Computed values

Crystal; Space group; System; Theory; Remark; Result
the reaction SiH2I2* → SiHI2* + H* on Si-terminated tetragonal WSi2(112) precovered with 5.6 I per nm²; -; 1.24 nm² cell; optB88-vdW//rev-vdW-DF2; "the same calculation in rev-vdW-DF2 missed its lab check on clean surfaces' barriers; the layer has a lower arrangement that the search missed; the barrier may be too high, as the path starts above the reactants' lowest state; the surface itself rearranges; the layer rearranges into a higher form than its reference, and a lower one may exist; may include a further rebuilding of the surface; a lower path, on which other bonds change too, may exist; it binds differently on the clean surface"; coverage-induced shift of the transition-state energy from its clean-surface value, both relative to the gas phase 2.29 eV
rhombohedral LaAlO3; R-3c; F on O's site next to a vacancy of La, in its lowest form at each charge; HSEsol; "rough, as the host's stress is far from linear; the supercell may bias an open shell's anisotropy; not checked against measurements"; "strain derivative of the defect formation energy, dE_f/dε, for biaxial tension in the (001) plane, q = -1, EF at the VBM 33 meV/%; rate of change of the formation energy with uniaxial-stress tensile strain along [100], q = -1, Fermi energy at the valence band edge, lowest value over orientations -32 meV/%; maximum strain derivative of the defect formation energy over orientations, uniaxial tension along [100], charge state -1, Fermi level at the VBM 58 meV/%"
Ru(0001) with a quarter monolayer of atomic oxygen adsorbed at hcp hollows in a (2×2) arrangement; -; "surface O atom (bonded to 3 Ru, and to Hf of the adsorbate; 0.3 Å above the adsorbate-free surface's top heavy atom) beside reacted Hf(MeCp)2Me(OMe) (split into C13H17HfO (on O) and CH3 (on Ru)), coverage 0.57 per nm²"; r2SCAN on r2SCAN+rVV10 geometries; other products may be lower; "net Bader charge of the oxygen atom in the ground state -1.10 e; Bader charge on core-ionised O, counting the hole's positive charge -0.76 e"
CHCCH(CH)O(a) → CHCHO(a) + CHC(a) on the rhodium (100) surface; -; -; harmonic transition-state theory on rev-vdW-DF2; this method missed its lab check on barriers; "log₁₀ of the forward rate constant kf (s⁻¹) at 200 °C 7.5; log₁₀ of the forward rate constant kf (s⁻¹) at 300 °C 8.6; log₁₀ of the forward rate constant kf (s⁻¹) at 400 °C 9.4; common logarithm of the rate constant of the back reaction in s⁻¹ per site, at 300 °C and unit coverages -0.4"
InGaZnO4 (amorphous); -; "O atom (bonded to 3 In and 1 Zn; 2.85 Å from the defect) at an O vacancy with one H 2.4 Å away (charge -1; as H on metal; the missing O was bonded to 3 In and 1 Ga; the metals nearest to the vacant site are Ga at 1.4 Å, In at 1.9 Å, In at 2.1 Å, In at 2.5 Å and Ga at 3.4 Å)"; HSE06 on r2SCAN geometries; "such values missed their lab check; a learned potential made the glass; it may ionize in a larger cell; metals trap two of the electrons, and in HSE06 such forms are almost never as stable as charge +1"; ¹⁷O quadrupolar coupling constant C_Q 3.60 MHz
amorphous In-Ga-Zn-O (In:Ga:Zn = 1:2:1); -; "Zn atom (bonded to 3 O and 2 H; to 4 O without the defect; 1.66 Å from the defect) at an O vacancy holding two H (charge 0; as two H on metals; the missing O was bonded to 2 Ga and 1 Zn; nearest metals Zn at 1.7 Å, Ga at 1.9 Å, Ga at 2.1 Å, Ga at 3.1 Å and Zn at 3.3 Å)"; r²SCAN; "such values missed their lab check; a learned potential made the glass"; "C_Q(⁶⁷Zn) 14.0 MHz; asymmetry ηQ of the quadrupole coupling tensor 0.77"
amorphous In-Ga-O with In:Ga = 2:1; -; "O atom (bonded to 3 In; 3.38 Å from the defect) at interstitial H (charge -1; as a hydroxyl; nearest metals In at 2.1 Å, In at 2.4 Å, In at 2.4 Å, In at 2.7 Å and In at 2.8 Å)"; LAK on r2SCAN geometries; "such values missed their lab check; a learned potential made the glass; the structure isn't a minimum in HSE06; it may ionize in a larger cell; metals trap two of the electrons, and in HSE06 such forms are almost never as stable as charge +1"; ¹⁷O quadrupolar coupling constant C_Q 4.09 MHz
CuAl2; I4/mcm; freestanding 3.11-nm-thick (110)-oriented thin film, 29 atomic layers, both faces Al-terminated and cut 1.35 Å above the next Al layer, with 4.9 H atoms/nm² adsorbed in an ordered layer on the top face, 300 K, current along [1-1-1]; r²SCAN; not checked against measurements; "conductance per unit width in the ballistic limit 26.6 G₀/nm; ballistic conductance per unit cross-sectional area 0.664 ×10¹⁵ S/m²; conductance per unit cross section relative to bulk in the ballistic limit 0.695; (σ/τ)/(σ/τ)_bulk at equal constant τ 0.518; G_bal/G_bal,clean along the same crystal direction 0.842"